DFT results

Hf3Te4 (space group C2/m), at a pressure of 4.5 GPa | r2SCAN meta-GGA | DOS within ~0.2 eV of EF 0.411 states/eV per atom
CrS2 (space group Fmm2) | HSE06+D3(BJ) | computed min. direct gap 1.349 eV
ScPd6Sb (space group P4/mmm) | SevenNet-l3i5 (machine-learned potential) | second-order elastic constant C44 59.21 GPa | Poisson's ratio (Hill) 0.377 | vL (polycrystal) 4.562 km s⁻¹ | polycrystalline transverse sound velocity 2.025 km s⁻¹ | θD^el 267.5 K
Ti3Co3RuAl (space group C2221) | DFT (PBEsol) | heat of formation -0.57 eV per atom
LiAlPb2O6 (space group P-31m) | r2SCAN meta-GGA | mean atomic volume 11.3 Å³/atom
Ti3FeS6 (space group R-3) | MACE-MPA-0 (machine-learned potential) | heat of formation -1.20 eV per atom
ZrIrAl (space group P-62m) | HSE06 hybrid DFT | computed band gap Eg 0.00 eV
N (space group Immm), at a pressure of 3 GPa | r2SCAN meta-GGA (remark: doubtful) | orientationally averaged effective hole mass (harmonic average) 3.586 m0